First-principles data

Crystal, Space group, Method, Result
monoclinic Ca2LaTaO6, "C2/m, monoclinic", r²SCAN, E_coh (SOC) 6.60 eV/atom
monoclinic Pd3Pt2In2, "C2/m, monoclinic", r²SCAN, palladium 4d occupation number per atom 9.4; DOS-weighted average of E − EF over occupied Pd 4d states -2.74 eV; platinum 5d occupation number per atom 9.1; DOS-weighted average of E − EF over occupied Pt 5d states -2.98 eV; indium 5s occupation number per atom 1.1; DOS-weighted average of E − EF over occupied In 5s states -6.64 eV
monoclinic La4RhPt2, "C2/m, monoclinic", r²SCAN, average imaginary part of the interband relative permittivity (800–2500 nm) 28
Nb2Cr4Ge3C3, C2/c, r²SCAN, volume 12.4 A^3/atom
Y4CTe2S, P2/m, r²SCAN, R(450 nm) 26 %; R(550 nm) 30 %; R(633 nm) 32 %; R(650 nm) 32 %
orthorhombic Sr2MgRhO5, "Cmc2_1, orthorhombic", HSE06, theoretical bandgap energy 1.58 eV
monoclinic Zr6GeAs3P2, "C2/m, monoclinic", r²SCAN, density of states at the Fermi level 0.40 per eV per atom
triclinic AgFe2Br6Cl2, "P-1, triclinic", r2SCAN+U+rVV10, average partial charge on silver by Bader partitioning 0.69 e; average partial charge on iron by Bader partitioning 1.46 e; average partial charge on bromine by Bader partitioning -0.43 e; average partial charge on chlorine by Bader partitioning -0.51 e
tetragonal Ba2Au4In2Al, "I4/mmm, tetragonal", r²SCAN, real part of the dielectric constant at a wavelength of 633 nm -8.7; imaginary permittivity ε″ at 633 nm 11
CuMgGe2O6, C2/c, r²SCAN, electron effective mass m* 24.00 m₀
monoclinic FeBr2, "C2/m, monoclinic", r2SCAN+U+rVV10, electron effective mass parallel to the layers 1.3 m₀; n-type DOS effective mass 3.5 m₀; 300 K effective density of conduction-band states NC 1.7e+20 per cm³; separation between the lowest conduction band and the next one of the same spin 0.88 eV; mh 3.6 m₀; in-plane hole effective mass 2.5 m₀
triclinic Ag2Cd3(P2O7)2, "P-1, triclinic", r²SCAN, energy above the ground-state hull 0.0 meV/atom; cohesive energy 4.64 eV/atom; crystallographic density Dx 5.23 g/cm3